First-principles data

An In atom (with a share of the trapped electrons; neighbours O at 2.15, 2.21, 2.30 and 2.33 Å; nearest metal Zn at 2.58 Å; 1.74 Å from the defect) at an O vacancy (charge 0; the missing O was bonded to 2 In and 2 Zn; nearest metals In at 1.7 Å, Zn at 1.8 Å, In at 2.4 Å, Ga at 3.0 Å and Zn at 3.5 Å) in InGaZnO4 (amorphous) was studied in LAK ΔSCF on r²SCAN geometries (remark: not checked against measurements; a learned potential made the glass; includes a lasting rearrangement of the glass), where its In 3d XPS binding energy shift vs. the mean over In atoms in the defect-free film equals -0.74 eV.